First-principles data

## HfO2, recoiling O atom, monoclinic baddeleyite structure, axes a < b < c, β = 99°, bonded to 4 Hf, 192-atom cell at 0 K, kicked along [-0.2 -0.29 -1], 33° from pointing at a bonded neighbour, on a line that passes 0.9 Å from the O atom 2.5 Å ahead, one trajectory after a recoil of 42.8 eV
r²SCAN molecular dynamics results
final number of hafnium vacancies (V_Hf): 0.00
final number of oxygen vacancies (V_O): 1
final N_int + N_off-site + N_antisite: 2
number of atoms that replaced another atom of the same element: 2
final PKA displacement: 2.5 Å